Computed values

PBEsol predicts that a Pb dopant on an Ag site (Pb_Ag) in Ba2AgO3 in #71 (20% Pb) has an electronic density of states near the Fermi level (within about 0.4 eV) of 0.126 states/eV per atom.
HSE03+SOC gives a Mg dopant on a Ru site (Mg_Ru) in RuAl6 in #63 (1 in 4) an electronic density of states near the Fermi level (within about 0.4 eV) of 0.335 states/eV per atom.
r2SCAN+SOC gives Pd9Ag2Sn in #123 an electronic density of states near the Fermi level (within about 0.4 eV) of 0.795 states/eV per atom.
r2SCAN predicts that a Hf dopant on a Ti site (Hf_Ti) in Ti2Mo3Si3 in #15 (1 in 8) has an electronic density of states near the Fermi level (within about 0.4 eV) of 0.580 states/eV per atom.
rev-vdW-DF2 gives a neutral vacancy on the S sublattice (V_S) (site 1 of 7) in Mo2Re2S7Se in #6 (24-atom cell) an electronic density of states near the Fermi level (within about 0.4 eV) of 0.373 states/eV per atom.
rVV10 gives neutral Ti on the Mn site (Ti_Mn) in TiMn2S6 in #164 (36-atom cell) (remark: doubtful: the moment doesn't fit the electron count, so bands are partly filled on this k-mesh) an electronic density of states near the Fermi level (within about 0.4 eV) of 0.343 states/eV per atom, a DOS spin polarization near E_F of -24.67 %, a net magnetic moment of the simulation cell (spin only) of 20.65 μ_B and a maximum atom-resolved spin moment of 2.848 μ_B.
r2SCAN+rVV10 predicts that Zr substituting for U in U2Co2In in P4/mbm (1 in 12) has an electronic density of states near the Fermi level (within about 0.4 eV) of 1.541 states/eV per atom.
r2SCAN gives a Bi dopant on a Hf site (Bi_Hf) in hafnium tritelluride in #11 (1 in 8) an electronic density of states near the Fermi level (within about 0.4 eV) of 0.324 states/eV per atom.
SCAN+rVV10 predicts that YbAgSe2 in #19 has an electronic density of states near the Fermi level (within about 0.4 eV) of 0.000 states/eV per atom.
OFR2 predicts that a Hf dopant on a Zr site (Hf_Zr) (14-fold site) in Zr3AlN in #63 (8.33% Hf) has an electronic density of states near the Fermi level (within about 0.4 eV) of 0.586 states/eV per atom.
r2SCAN+D3(BJ) gives a Ba dopant on a La site (Ba_La) in LaIr2Zn2B in #123 (1 in 4) an electronic density of states near the Fermi level (within about 0.4 eV) of 0.293 states/eV per atom.
r2SCAN predicts that Cu substituting for Co (next to 4 Ge, 2 Pd and 6 Ti) in Ti2CoPdGe2 in Amm2 (1 in 6) has an electronic density of states near the Fermi level (within about 0.4 eV) of 0.571 states/eV per atom, a DOS spin polarization near E_F of 0.85 %, a net magnetic moment of the simulation cell (spin only) of 7.297 μ_B and a maximum atom-resolved spin moment of 1.466 μ_B.
PBEsol predicts that neutral Co on the Pd site (Co_Pd) in Co2PdNi6 in #12 (36-atom cell) has an electronic density of states near the Fermi level (within about 0.4 eV) of 1.285 states/eV per atom, a DOS spin polarization near E_F of -68.29 %, a net magnetic moment of the simulation cell (spin only) of 31.93 μ_B and a maximum atom-resolved spin moment of 1.805 μ_B.
r2SCAN predicts that Zr6CN in #163 has an electronic density of states near the Fermi level (within about 0.4 eV) of 0.815 states/eV per atom.
r2SCAN gives Sc substituting for Zr in CaY2ZrP4 in P2/m (1 in 4) an electronic density of states near the Fermi level (within about 0.4 eV) of 0.187 states/eV per atom.
LDA predicts that Mg2Y3 in #123 has an electronic density of states near the Fermi level (within about 0.4 eV) of 1.240 states/eV per atom.
HSE06+D3(BJ) predicts that Se substituting for Te (6-fold site) in Bi2Te3-type In2Te3 in R-3m (1 in 21) has an electronic density of states near the Fermi level (within about 0.4 eV) of 0.192 states/eV per atom.
PBEsol predicts that an As dopant on an O site (As_O) (site 1 of 2) in 6H-barium ruthenate (1 in 18) has an electronic density of states near the Fermi level (within about 0.4 eV) of 0.650 states/eV per atom.
PBEsol gives an Al dopant on a Ge site (Al_Ge) in Ta2Ge in #62 (1 in 8) an electronic density of states near the Fermi level (within about 0.4 eV) of 0.357 states/eV per atom.
r2SCAN+SOC predicts that Sr3Si5 in #157 has an electronic density of states near the Fermi level (within about 0.4 eV) of 0.273 states/eV per atom.
r2SCAN gives LaCuAl3 in #42 an electronic density of states near the Fermi level (within about 0.4 eV) of 0.278 states/eV per atom, a Voigt–Reuss–Hill shear modulus of 58.42 GPa, a VRH Young's modulus of 142.9 GPa, a VRH Poisson's ratio of 0.223, a polycrystalline P-wave velocity of 5.840 km s⁻¹ and a S-wave velocity of the polycrystalline material of 3.488 km s⁻¹.
r2SCAN+SOC gives BaMgAu2Al2 in #164 an electronic density of states near the Fermi level (within about 0.4 eV) of 0.393 states/eV per atom.
LDA gives Fe2Pd3Pt3 in #69 (remark: not the ground state) an electronic density of states near the Fermi level (within about 0.4 eV) of 1.117 states/eV per atom, a DOS spin polarization near E_F of -42.99 %, a Voigt–Reuss–Hill shear modulus of 95.14 GPa, a VRH Young's modulus of 253.1 GPa, a maximum atom-resolved spin moment of 3.152 μ_B and a magnetocrystalline anisotropy per atom (positive favours an easy axis over an easy plane) of -0.295 meV/atom.
vdW-DF-C09 predicts that Al substituting for Zn in AgZn2MnS4 in I-42m (1 in 8) has an electronic density of states near the Fermi level (within about 0.4 eV) of 0.277 states/eV per atom, a DOS spin polarization near E_F of 97.93 %, a net magnetic moment of the simulation cell (spin only) of 17 μ_B and a maximum atom-resolved spin moment of 3.956 μ_B.